Simulation summary

* interstitial O near the a-La2O3/a-SiO2 interface, 2.0 Å into the amorphous SiO2 from interface 1, bonded to 1 La + 1 O + 1 Si at charge 0, bonded to 2 Si at charge -2: TASK (remark: one site in one model; a metastable level in HSE06; the defect moves or rebonds away from this site; not converged with the cell's size; its depth differs with its charge; the same calculation in HSE06 missed its lab check) thermodynamic transition level ε(0/-1) relative to the valence band maximum of amorphous La2O3 1.06 eV
* an O vacancy near the interface of amorphous La2O3 on amorphous HfO2, 0.4 Å into the amorphous HfO2 from interface 2, at a site bonded to 3 Hf + 1 La: TASK (remark: one site in one model; the same calculation in HSE06 missed its lab check) thermodynamic transition level ε(0/-1) relative to the valence band maximum of amorphous La2O3 3.74 eV